| Compound | Space group | System | Theory | Remark | Result |
|---|---|---|---|---|---|
| ZrSi2C3 | #44 | -2.4% biaxial strain in the (100) plane | PET-MAD-S 1.6 (machine-learned potential) | - | strain energy Es 17.89 meV per atom; ⟨σ∥⟩ (tension positive) -10.20 GPa |
| InAl3Sb4 | #121 | +1% biaxial strain in the (100) plane | DFT (r2SCAN) | - | strain energy Es 1.531 meV per atom; ⟨σ∥⟩ (tension positive) 0.788 GPa |
| GaAlS2Se | #8 | +1% biaxial strain in the (100) plane | rVV10 | - | strain energy Es 1.280 meV per atom; ⟨σ∥⟩ (tension positive) 0.863 GPa |
| MgLu2GeO6 | #146 | +2.4% biaxial strain in the (0001) plane, other dimensions held | SevenNet-0 (machine-learned potential) | - | strain energy Es 16.07 meV per atom; ⟨σ∥⟩ (tension positive) 8.883 GPa |
| Ba2ScO3F | #129 | -2.4% uniaxial strain along [001] | DFT (r2SCAN) | - | strain energy Es 3.367 meV per atom; uniaxial stress σ (positive in tension) -2.768 GPa |
| Sc2GaN3 | I4/mmm | +1% biaxial strain in the (001) plane | DFT (r2SCAN) | - | strain energy Es 2.318 meV per atom; ⟨σ∥⟩ (tension positive) 3.537 GPa |
| Cd5Se3Te2 | #160 | -0.75% uniaxial strain along [0001] | DFT-PBEsol | - | strain energy Es 0.295 meV per atom; uniaxial stress σ (positive in tension) -0.411 GPa |
| Cd2ZnTe3 | #156 | -0.5% biaxial strain in the (0001) plane | DFT-PBEsol | - | strain energy Es 0.388 meV per atom; ⟨σ∥⟩ (tension positive) -0.390 GPa |
| Mg2CdZn2S5 | I-4m2 | +1.5% biaxial strain in the (001) plane | DFT (LDA) | - | strain energy Es 1.866 meV per atom; ⟨σ∥⟩ (tension positive) 0.921 GPa |
| alpha-Ti | #194 | +1.5% biaxial strain in the (10-10) plane | PET-OMAD-S (machine-learned potential) | - | strain energy Es 3.883 meV per atom; ⟨σ∥⟩ (tension positive) 2.186 GPa |
| rock-salt PbSe | #225 | -1.2% uniaxial strain along [111] | DFT (LDA) | - | strain energy Es 0.639 meV per atom; uniaxial stress σ (positive in tension) -0.583 GPa |
| GaIn4P2As3 | #44 | +3% biaxial strain in the (001) plane | SOGGA11 | - | strain energy Es 8.363 meV per atom; ⟨σ∥⟩ (tension positive) 1.663 GPa |
| VAu4 | I4/mmm | -3% biaxial strain in the (001) plane | hybrid DFT (HSE06) | doubtful | strain energy Es 12.34 meV per atom |
| Mg2Cd2HgSeTe4 | #8 | -1% biaxial strain in the (010) plane | DFT-PBEsol | - | strain energy Es 1.281 meV per atom; ⟨σ∥⟩ (tension positive) -0.628 GPa |
| BeCdSeTe | Pmm2 | +1% uniaxial strain along [001] | rMS-RPBEl | - | strain energy Es 0.362 meV per atom; uniaxial stress σ (positive in tension) 0.542 GPa |
| Al2NP | #31 | +1% biaxial strain in the (001) plane | DFT (r2SCAN) | - | strain energy Es 2.724 meV per atom; ⟨σ∥⟩ (tension positive) 3.028 GPa |